First-principles data

1. MgRh3Zr2 in P4/mmm: OFR2 (remark: doubtful: it includes the strain energy of another functional's geometry) ΔHf -0.75 eV per atom